First-principles data

tetragonal ordered La$_5$Mg$_{0.5}$Cd$_{0.5}$ in No. 139 by DFT (LDA) => mean density of states in a window of roughly ±0.4 eV centred on E$_F$ 1.341 states/eV per atom
Sc2PdZn in P4/mmm by DFT (r2SCAN) => mean density of states in a window of roughly ±0.4 eV centred on E$_F$ 0.644 states/eV per atom, max. Γ phonon freq. (computed cell) 251.7 cm-1
MgAgAs-type ErPdSb by LDA+U (remark: doubtful) => mean density of states in a window of roughly ±0.4 eV centred on E$_F$ 1.385 states/eV per atom, spin polarisation near the Fermi level -95.67 %
CrRh2Sn in I4/mmm, +1% uniaxial strain along [110] by TM => mean density of states in a window of roughly ±0.4 eV centred on E$_F$ 0.543 states/eV per atom, largest atomic spin magnetic moment 2.876 μ_B
tetragonal BaSrCa$_4$La$_2$Ni$_2$ in No. 139 by AM05 => mean density of states in a window of roughly ±0.4 eV centred on E$_F$ 0.894 states/eV per atom
monoclinic TiTeS in No. 8 by DFT (LDA) => mean density of states in a window of roughly ±0.4 eV centred on E$_F$ 0.716 states/eV per atom
tetragonal Ca$_3$LaFe$_4$C$_4$ in No. 107, under biaxial strain of -1.5% in the (100) plane, other dimensions fixed by HISS => mean density of states in a window of roughly ±0.4 eV centred on E$_F$ 0.314 states/eV per atom, strain energy E$_s$ 4.996 meV atom⁻¹, half-trace of the in-plane stress tensor (compression negative) -3.436 GPa
hexagonal TiTa$_2$AlC$_2$ in No. 194 by hybrid DFT (HSE06) => mean density of states in a window of roughly ±0.4 eV centred on E$_F$ 0.230 states/eV per atom
monoclinic Hf$_4$NbMoC$_6$ in No. 12 by DFT-PBEsol => mean density of states in a window of roughly ±0.4 eV centred on E$_F$ 0.267 states/eV per atom, polycrystalline shear modulus in the Voigt-Reuss-Hill approximation 207.9 GPa, VRH Young's modulus 499.5 GPa, max. Γ phonon freq. (computed cell) 695.9 cm-1, ν$_{VRH}$ 0.202, polycrystalline P-wave velocity 6.916 km/s
monoclinic In$_2$Ga$_2$PSbN$_2$ in No. 6 by DFT (r2SCAN) => mean density of states in a window of roughly ±0.4 eV centred on E$_F$ 0.101 states/eV per atom, max. Γ phonon freq. (computed cell) 534.1 cm-1
TiNi3 in Fmmm by OFR2 => mean density of states in a window of roughly ±0.4 eV centred on E$_F$ 0.942 states/eV per atom
monoclinic Si$_6$GeCSn$_4$ in No. 5, (001) biaxial strain, ε = -1.2% by TPSS => mean density of states in a window of roughly ±0.4 eV centred on E$_F$ 0.137 states/eV per atom
monoclinic SrAgZnGa in No. 8 by DFT-PBEsol (remark: doubtful: it relaxed to a cell whose proportions differ from the given one's by over 8%) => mean density of states in a window of roughly ±0.4 eV centred on E$_F$ 0.482 states/eV per atom, max. Γ phonon freq. (computed cell) 198.3 cm-1
rhombohedral MoS$_2$ in No. 166 by hybrid DFT (HSE06) => mean density of states in a window of roughly ±0.4 eV centred on E$_F$ 0.342 states/eV per atom
rhombohedral Al$_2$GaB$_6$ in No. 166 by r2SCAN+D4 => mean density of states in a window of roughly ±0.4 eV centred on E$_F$ 0.119 states/eV per atom, mixing enthalpy with respect to P6/mmm AlB$_2$ and P6/mmm GaB$_2$ 16.84 meV atom⁻¹
tetragonal ordered GeAs$_{0.75}$P$_{0.25}$ in No. 107 by DFT (r2SCAN) => mean density of states in a window of roughly ±0.4 eV centred on E$_F$ 0.235 states/eV per atom, max. Γ phonon freq. (computed cell) 320.1 cm-1, mixing enthalpy with respect to I4mm GeP and I4mm GeAs 10.05 meV atom⁻¹
tetragonal Ti$_3$NbW$_2$Al$_2$ in No. 107 by optB88-vdW => mean density of states in a window of roughly ±0.4 eV centred on E$_F$ 0.632 states/eV per atom
Pt2Pd2Cd in Immm by optB88-vdW => mean density of states in a window of roughly ±0.4 eV centred on E$_F$ 1.066 states/eV per atom
monoclinic Ti$_4$BC$_3$ in No. 8 by BLYP => mean density of states in a window of roughly ±0.4 eV centred on E$_F$ 0.368 states/eV per atom
L10 IrMn, shear strain of +5.4% between the [110] and [001] directions by DFT (r2SCAN) => mean density of states in a window of roughly ±0.4 eV centred on E$_F$ 1.107 states/eV per atom, max. Γ phonon freq. (computed cell) 267.6 cm-1, largest atomic spin magnetic moment 3.437 μ_B, strain energy E$_s$ 19.38 meV atom⁻¹, shear stress τ 8.337 GPa
hexagonal ZrNb$_2$AlC$_2$ in No. 194 by MS2 => mean density of states in a window of roughly ±0.4 eV centred on E$_F$ 0.302 states/eV per atom
NbO2 in Cm by HSE06+D3(BJ) => mean density of states in a window of roughly ±0.4 eV centred on E$_F$ 0.307 states/eV per atom
cubic Mg$_3$Co$_4$Si$_4$ in No. 217 by MS-B86bl => mean density of states in a window of roughly ±0.4 eV centred on E$_F$ 0.426 states/eV per atom
PtAlGe in F-43m by DFT (r2SCAN) (remark: doubtful) => mean density of states in a window of roughly ±0.4 eV centred on E$_F$ 0.382 states/eV per atom